Computed values

babingtonite (Ca₂Fe₂Si₅O₁₄(OH)) was studied in r2SCAN+U, where its mean Bader atomic volume of calcium equals 11.8 Å³, its mean Bader atomic volume of iron equals 8.6 Å³, its mean Bader atomic volume of hydrogen equals 1.2 Å³, its mean Bader atomic volume of silicon equals 2.8 Å³ and its mean Bader atomic volume of oxygen equals 15.1 Å³. Within r2SCAN, Hf₂VPtN (#123) is found to have a ΔH_f of -1.26 eV/atom. Within r2SCAN, MgZnNI (#62) is found to have a hull distance of 2 meV per atom, a crystal binding energy relative to isolated atoms of 3.01 eV/atom, a mass density of 4.60 g/cm³ and a formation enthalpy with spin-orbit coupling of -0.692 eV/atom. Ta₂VTe₂Se₄ (#156) was studied in r2SCAN+rVV10, where its average Bader charge of Ta equals 1.66 e, its average Bader charge of V equals 1.10 e, its average Bader charge of Te equals -0.53 e and its average Bader charge of Se equals -0.84 e.